Within DFT (LDA), CoTe5 (space group P2/m, monoclinic) (at p = 2 GPa) is found to have a frequency of the lowest Γ-point optical mode (negative values denote imaginary frequencies) of -56.75 cm^-1.
Within PBEsol+DMFT, Ni2PdSi2 (space group P4/mbm, tetragonal) is found to have a computed energy band gap of 0.00 eV.
Within DFT-PBEsol, Mn2AlGe (space group I4mm, tetragonal) (under uniaxial strain of +2% in the [110] direction) (remark: without LO-TO splitting) is found to have an ω_max(Γ) of 430 cm^-1.
ZrIr2Ga (space group I4/mmm, tetragonal) was studied in DFT-r2SCAN, where its DOS near EF (about ±0.2 eV) equals 0.233 states/eV per atom, its Fermi-surface average of vF equals 8.618 10⁵ m/s, its Drude plasma energy ħω_p averaged over directions equals 5.517 eV, its bare in-plane plasma frequency ωp,ab equals 2.441 eV, its Drude plasma energy ħω_p along the c axis equals 8.910 eV and its direction-averaged resistivity scaling figure of merit (ρ0λ) equals 14.61 10⁻¹⁶ Ω m².
LaCuO3 (space group Ama2, orthorhombic) was studied in SevenNet-l3i5 (machine-learned potential), where its ΔHf equals -2.04 eV/atom.
Within PET-OMat-S (machine-learned potential), Y2In (space group P63/mmc) (-1.2% uniaxial strain along [1-100]) is found to have a frequency of the lowest Γ-point optical mode (negative values denote imaginary frequencies) of 59.83 cm^-1.
Within AM05, Al2Se5 (space group I4/m, tetragonal) is found to have a hole conductivity effective mass (directional harmonic mean) of 0.761 m0, a GH of 21.41 GPa, an E_VRH of 47.60 GPa, an elastic stiffness constant C11 of 49.44 GPa and an elastic stiffness constant C12 of -13.17 GPa.
Within DFT-PBEsol, Al2CO (space group R-3m, rhombohedral) (ε_biax = +1.5% in the (10-10) plane) (remark: without LO-TO splitting) is found to have an ω_max(Γ) of 734 cm^-1.
Ni2CoGa (space group F-43m, cubic) was studied in DFT-HSE06, where its magnetization M equals 0.76 μB/atom.
Within SevenNet-l3i5 (machine-learned potential), CaNi2AgZn2 (space group P-3m1, trigonal) (using the CaAu2AgZn2 cell parameters) (remark: without LO-TO splitting) is found to have an ω_max(Γ) of 175 cm^-1.
Within EAM (force field), MoAl3Cu2 (space group P4/mmm, tetragonal) (remark: doubtful: it relaxed to a cell whose proportions differ from the given one's by over 8%) is found to have a bulk modulus B0 of 106 GPa.
Within revPBE0, Cd4ZnHgSe6 (space group P1, triclinic) is found to have a highest zone-center phonon frequency of the computed cell of 189.7 cm^-1 and a Cd2HgSe3–Cd2ZnSe3 mixing energy (Cc endmembers as reference) of 2.908 meV per atom.
AgZnAsO4 (space group I-4, tetragonal) was studied in DFT-PBEsol, where its frequency of the lowest Γ-point optical mode (negative values denote imaginary frequencies) equals 44.16 cm^-1.
Ca3AlGa2Si2TaO14 (space group C2, monoclinic) was studied in BEEF-vdW, where its Ca3Ga3Si2TaO14–Ca3Al3Si2TaO14 mixing energy (P321 endmembers as reference) equals 0.444 meV per atom.
Zn2Sc2Zr (space group I4/mmm, tetragonal) was studied in r2SCAN+SOC, where its DOS near EF (about ±0.2 eV) equals 0.802 states/eV per atom.
Within DFT-PBEsol, SrCaSc2Sb2O2 (space group Pmm2) is found to have a V/N of 23.8 A^3/atom.
PdRh2Pt (space group I-4m2, tetragonal) was studied in WC (remark: doubtful: it includes the strain energy of another functional's geometry), where its ΔHf equals 0.02 eV/atom.
TiSi2O6 (space group P-31m, trigonal) was studied in DFT-r2SCAN, where its ΔHf equals -2.99 eV/atom.
BiHBr2 (space group P6_3/mmc, hexagonal) (using the YHBr2 cell parameters) was studied in CAM-B3LYP, where its computed energy band gap equals 3.62 eV.
Within DFT-HSE06, Cr3Si (space group Pm-3n, cubic) (remark: without LO-TO splitting) is found to have an ω_max(Γ) of 440 cm^-1.
Within DFT-PBEsol, RbIF2 (space group P6_3/mmc, hexagonal) is found to have a computed energy band gap of 1.98 eV.
Hf2CoCuGe2 (space group P3m1, trigonal) was studied in HISS+SOC, where its computed energy band gap equals 0.00 eV.
Within PET-OMAD-S (machine-learned potential), ZrTiGe2Si2 (space group C2) is found to have a frequency of the lowest Γ-point optical mode (negative values denote imaginary frequencies) of 119.3 cm^-1.
Within DFT-r2SCAN, TlAsF6 (space group R-3, rhombohedral) is found to have a frequency of the lowest Γ-point optical mode (negative values denote imaginary frequencies) of 46.42 cm^-1, a mean electronic dielectric constant ε∞ of 2.368, a n_avg (long-wavelength limit, mean over directions) of 1.539 and an optical birefringence (extraordinary minus ordinary) of 0.022.